* gaseous SeCl(OtBu)⁻, doublet, anion of: (tert-butoxo)chloroselenium: ωB97X-D3(BJ) stockholder (Hirshfeld) charge on Se -0.04 e, stockholder (Hirshfeld) charge on Cl -0.62 e, Hirshfeld charge on the tert-butoxide ligand -0.34 e, Hirshfeld spin on Se 0.75, Hirshfeld spin on Cl 0.09, Hirshfeld α − β electron population of the tBuO ligand 0.16